Calculated properties

* HfNb8 (C2/m), (11-3) surface, ending in HfNb8 over HfNb8: r2SCAN azimuthally averaged tensile surface stress 2.3 N/m
* Ag₁.₅Cu₁.₅PS₄ (Pmn2₁), random solid solution: r2SCAN energy of mixing 20.8 meV atom⁻¹, mixing enthalpy interaction parameter 0.222 eV per shared site, density ρ 4.50 g/cc, V/V_Vegard − 1 -0.2 %
* Cu₂NiF₅(100) surface (Cmcm), Cu₂NiF₅ termination above Cu₂NiF₅: r2SCAN surface formation energy 0.41 J/m2
* HfSiO4 (I41/amd), Si on Hf's site next to interstitial H: HSE06 (remark: the host may rearrange around Si_Hf(+2)) association energy for Fermi energy at the valence band edge (energy released on pairing) 0.44 eV
* Na5MnO4 (Pmn21), (110) surface, ending in Na over Na and O, from the bulk band edges: HSE06 E_vac − E_CBM -0.68 eV
* hexagonal Laves phase ZrAl₂(10-11) surface, 2 Al termination above Al: r2SCAN WF 4.43 eV
* NbSeCl₃ (P2/c), Va_Cl center, site 4g at 0.36 0.29 0.07: HSE06 trap level E_t − E_v (+/0) 0.64 eV, trap depth E_c − E_t (+/0) 1.17 eV
* BaSe3 (P-421m), (101) surface, ending in Se over Ba, Se and Se: r2SCAN+rVV10 surface formation energy 0.49 J/m2